First-principles data

amorphous form of InGaZnO4, H atom (of a hydroxyl; nearest O at 0.974 and 2.07 Å; its O has Ga at 1.96 Å (which has 4 O), Zn at 2.03 Å (4 O), Zn at 2.32 Å (4 O)) at an O vacancy holding two H (charge +2; as one H on metal and a hydroxyl; the missing O was bonded to 1 Ga and 3 Zn; nearest metals Zn at 1.8 Å, Zn at 1.9 Å, Zn at 2.7 Å, Ga at 3.1 Å and In at 3.4 Å) by LAK on r2SCAN geometries (remark: such values missed their lab check, which had only other elements; a learned potential made the glass) → ²H quadrupolar coupling constant (C_Q) 0.272 MHz, EFG asymmetry parameter η 0.04